DFT results

When GaMnPd$_2$ in I4/mmm is calculated with MACE-MPA-0 (machine-learned potential), the Voigt–Reuss–Hill shear modulus is 43.87 GPa, the VRH-averaged elastic modulus E is 119.4 GPa, the C11 is 189.1 GPa, the C12 is 102.3 GPa, the C13 is 135.4 GPa and the C33 is 163.8 GPa.

We ran PET-OMat-S (machine-learned potential) on Cr$_6$Ti$_7$ in R$\bar{3}$m and found that its Voigt–Reuss–Hill shear modulus is 33.08 GPa, its VRH-averaged elastic modulus E is 92.32 GPa, its C11 is 208.8 GPa, its C12 is 143.4 GPa, its C13 is 107.7 GPa and its C33 is 196.8 GPa.

When CdHgS$_4$Zn$_2$ in I$\bar{4}$ is calculated with r2SCAN meta-GGA, the Voigt–Reuss–Hill shear modulus is 24.50 GPa, the VRH-averaged elastic modulus E is 65.73 GPa, the maximum zone-centre vibrational frequency of the computational cell is 318.1 1/cm, the energy relative to the composition-weighted average of HgZnS$_2$ and CdZnS$_2$ in their I$\bar{4}$2d forms is -0.110 meV/atom, the isotropic Poisson ratio (VRH) is 0.341 and the longitudinal sound velocity v$_l$ (polycrystalline) is 4.376 km/s.

When CoPSb in P2$_1$/c is calculated with PET-OMat-S+D3(BJ) (machine-learned potential), the Voigt–Reuss–Hill shear modulus is 82.08 GPa, the VRH-averaged elastic modulus E is 205.8 GPa, the maximum zone-centre vibrational frequency of the computational cell is 439.4 1/cm, the isotropic Poisson ratio (VRH) is 0.254, the longitudinal sound velocity v$_l$ (polycrystalline) is 5.814 km/s and the v$_t$ (polycrystal) is 3.340 km/s.

When BaBr$_4$H$_2$Sr in Pm is calculated with PET-OMAD-S+D3(BJ) (machine-learned potential), the Voigt–Reuss–Hill shear modulus is 10.45 GPa, the VRH-averaged elastic modulus E is 27.42 GPa, the maximum zone-centre vibrational frequency of the computational cell is 4074 1/cm, the energy relative to the composition-weighted average of BaHBr$_2$ and SrHBr$_2$ in their Pm forms is -0.997 meV/atom, the isotropic Poisson ratio (VRH) is 0.312 and the longitudinal sound velocity v$_l$ (polycrystalline) is 2.945 km/s.

We ran PET-MAD-S 1.6 (machine-learned potential) on Ir$_4$Mg in I4/m and found that its Voigt–Reuss–Hill shear modulus is 139.7 GPa, its VRH-averaged elastic modulus E is 341.2 GPa, its C11 is 354.6 GPa, its C12 is 121.0 GPa, its C13 is 131.1 GPa and its C33 is 359.9 GPa.

We ran PET-MAD-S 1.6 (machine-learned potential) on Mg5Se4Te in I-4m2 and found that its Voigt–Reuss–Hill shear modulus is 17.02 GPa, its VRH-averaged elastic modulus E is 45.33 GPa, its C11 is 72.81 GPa, its C12 is 24.15 GPa, its C13 is 38.54 GPa and its C33 is 56.46 GPa.

We ran PET-OMAD-S (machine-learned potential) on MoTa$_2$V$_3$ in R$\bar{3}$m and found that its Voigt–Reuss–Hill shear modulus is 58.62 GPa, its VRH-averaged elastic modulus E is 159.8 GPa, its maximum zone-centre vibrational frequency of the computational cell is 397.7 1/cm, its energy relative to the composition-weighted average of TaV$_2$ and TaMo$_2$ in their Fd$\bar{3}$m forms is -47.91 meV/atom, its isotropic Poisson ratio (VRH) is 0.363 and its longitudinal sound velocity v$_l$ (polycrystalline) is 4.932 km/s.

When Ga$_3$MnNi$_2$ in P4/mmm is calculated with PET-OMat-S (machine-learned potential), the Voigt–Reuss–Hill shear modulus is 49.49 GPa, the VRH-averaged elastic modulus E is 132.6 GPa, the C11 is 192.1 GPa, the C12 is 94.79 GPa, the C13 is 126.6 GPa and the C33 is 158.1 GPa.

When Ga$_2$SeTe in C2/m is calculated with PET-OMAD-S+D3(BJ) (machine-learned potential), the Voigt–Reuss–Hill shear modulus is 20.17 GPa, the VRH-averaged elastic modulus E is 50.92 GPa and the isotropic Poisson ratio (VRH) is 0.263.

When zinc-blende ScN in F-43m is calculated with DFT (PBEsol), the Voigt–Reuss–Hill shear modulus is 44.30 GPa, the VRH-averaged elastic modulus E is 120.9 GPa, the C11 is 178.7 GPa, the C12 is 134.5 GPa, the C44 is 70.32 GPa and the isotropic Poisson ratio (VRH) is 0.365.

We ran MACE-MPA-0 (machine-learned potential) on F$_3$K$_3$MoO$_3$ in R3 and found that its Voigt–Reuss–Hill shear modulus is 13.78 GPa, its VRH-averaged elastic modulus E is 34.79 GPa, its C11 is 48.25 GPa, its C12 is 19.82 GPa, its C13 is 14.26 GPa and its C33 is 32.46 GPa.